Computed values

Compound; Space group; Theory; Remark; net magnetic moment μ [Bohr magnetons per atom]
rhombohedral CoRh3O6; R3m, no. 160; r²SCAN+U; the magnetic order is undecided; 0.0